A surface Zr atom (bonded to 6 O and H; 1.3 Å below the adsorbate-free surface's top heavy atom) beside the adsorbed product of the step O-H* + SiH2Cl2 → O-SiH2Cl* + HCl on hydroxylated monoclinic ZrO2(-111), with 4.5 bridging OH per nm² (coverage 0.75 per nm²) was studied in HSE06 ΔSCF on r2SCAN+rVV10 geometries (remark: its lab check passed, but had no case like this; the product may have lower forms; less sure for a transition metal in a compound), where its Zr 3d5/2 core-level shift with respect to the substrate line equals 0.13 eV.